First-principles data

Task: estimate the DFT-r2SCAN result for Ba2PtAu (Amm2) (at 3 GPa).
Answer: DOS near EF (about ±0.2 eV) 0.535 states/eV per atom and ⟨vF⟩ 5.347 10⁵ m/s